{"compound": "GeBiSbSe4", "system": "substitutional tin on the antimony site (SnSb) in a sheet, 1 out of 4", "method": "PBEsol", "remark": "doubtful", "WF [eV]": 5.47}
{"compound": "In2AlAsSb2", "space_group": "P3m1", "system": "substitutional zinc on the aluminum site (ZnAl), 1 out of 4", "method": "LDA", "remark": "doubtful: it includes the strain energy of another functional's geometry", "substitution energy [eV]": 0.63}